Compound & Symmetry & System & Functional & Remark & Result \\
\hline
Au9AgIn2 & No. 123 & Pd-for-Au substitution (site 2 of 4), substituted fraction x = 1/18 & PBEsol & doubtful & substitution energy -0.74 eV \\
InAlTe2 & R3m & (11-20) surface, 10.1 Å film & PBEsol & - & electron affinity 4.37 eV \\
PtPd3Al3Ge & No. 146 & In-for-Pd substitution, substituted fraction x = 1/12 & r²SCAN & - & substitution energy 3.21 eV \\
BaMnO3 & R3m & neutral O vacancy (site 1 of 3), 30-atom cell & r²SCAN & - & net spin moment of the cell 6 μB; largest spin moment on one atom 3.101 μB \\
Sr2La2O5 & No. 64 & (001) facet, d_slab = 13.6 Å & r²SCAN+D3(BJ)-ATM & - & calculated band gap 3.02 eV \\
V6RuPd & Pm-3 & neutral Ru vacancy, 32-atom cell & r²SCAN+D3(BJ) & - & density of states within about 0.4 eV of the Fermi level 1.044 states/eV per atom \\
Hf2FeCu & No. 225 & - & PBEsol & - & lowest optical phonon at the zone centre (negative if imaginary) 129.1 cm⁻¹ \\
Ag7Cu2 & C2/m & (100) surface, 4.3 Å film & r²SCAN & doubtful & density of states within about 0.2 eV of the Fermi level 0.327 states/eV per atom \\
Na2MgSnSe4 & No. 82 & - & LDA & - & calculated band gap 1.50 eV \\
W2N3 & P63/mmc & sheet, 2 layers & r²SCAN+rVV10 & - & density of states within about 0.2 eV of the Fermi level 0.358 states/eV per atom \\
Ag4Zn3 & No. 65 & neutral vacancy on the Zn sublattice, supercell size: 28 atoms & r²SCAN & - & largest shift of a host atom 0.173 Å \\
IrN2 & No. 14 & (010) facet, d_slab = 4.9 Å & PBEsol & - & surface energy 1.05 J/m2 \\
Ta2W5MoN8 & No. 1 & - & HSE06 & - & density of states within about 0.4 eV of the Fermi level 0.336 states/eV per atom \\
ZrTi2VN4 & No. 22 & neutral vanadium antisite on the Ti site (site 2 of 2), 32-atom host supercell, chemical potentials taken from the elemental phases & PBEsol & doubtful & formation energy 1.62 eV \\
Zr2BTe & No. 194 & (11-20) facet, d_slab = 9.0 Å & PBEsol & - & work function 3.97 eV \\
Ti2WAl & No. 225 & (110) facet, d_slab = 11.1 Å & PBEsol & doubtful: the average over energy may be far from the value at the Fermi level itself, and can even change the other way & density of states within about 0.2 eV of the Fermi level 0.941 states/eV per atom \\
MgIn2HfO6 & No. 146 & neutral Mg antisite on the In site (site 1 of 2), supercell size: 40 atoms & r²SCAN & - & mean outward shift of the defect site's first shell of neighbours -0.035 Å; largest shift of a host atom 0.073 Å \\
RhCuAl2 & No. 225 & Si-for-Al substitution, substituted fraction x = 1/16 & r²SCAN & - & substitution energy 0.85 eV \\
HfRhPtZn & No. 119 & neutral vacancy on the Pt sublattice, 32-atom host supercell, chemical potentials taken from the elemental phases & r²SCAN & - & formation energy 3.10 eV \\
Co5NiAl6 & Immm & - & HSE06 & doubtful & volume 11.7 Å³/atom \\
Mg5Pd4In4 & No. 2 & neutral vacancy on the Pd sublattice, 26-atom host supercell, chemical potentials taken from the elemental phases & HSE06 & doubtful: it includes the strain energy of another functional's geometry & formation energy 1.78 eV \\
SrPdF4 & I4/mcm & Pb substituting for Sr, 1 in 4 & DD-RSH-CAM & - & calculated gap between filled and empty levels 7.554 eV \\
FeCo6Ga5 & Cmmm & (010) surface, 6.0 Å film & HSE06 & doubtful: the cells may be in different spin or electronic states, so their differences needn't come from the stated change & net magnetic moment 0.97 μB/atom \\
Sn2PtS5Se & No. 8 & 2D sheet, 2-layer & revTPSS & doubtful & electron affinity 4.69 eV \\
Ir6Pt4NiPd & P-1 & - & PBEsol & - & volume 14.1 Å³/atom \\
Mg2Sc2MnS6 & No. 12 & - & optPBE-vdW & doubtful & mean electron effective mass 0.62 m_e \\
Ca2CdI6 & No. 12 & - & rVV10 & - & bulk modulus 17 GPa \\
In4Ga2P5As & No. 8 & neutral vacancy on the In sublattice (site 1 of 4), supercell size: 36 atoms & r²SCAN & doubtful: the moment doesn't fit the electron count, so bands are partly filled on this k-mesh & calculated widest gap near the Fermi level 0.576 eV; calculated gap between filled and empty levels 0.000 eV \\
Hg3Zn5S4Se4 & No. 6 & neutral Hg antisite on the Zn site (site 4 of 5), supercell size: 32 atoms & r²SCAN & - & mean outward shift of the defect site's first shell of neighbours 0.176 Å; largest shift of a host atom 0.187 Å \\
IrRh3 & - & (111) film, about 11 Å thick, with Pt for the outermost Ir & HSE06 & - & work function 5.14 eV \\
La5In2As & I4/mcm & Ge substituting for As, 1 in 4 & PBEsol & - & substitution energy 0.88 eV \\
PtFeO2 & No. 166 & (11-20) facet, d_slab = 8.3 Å & WC & - & net magnetic moment 0.92 μB/atom \\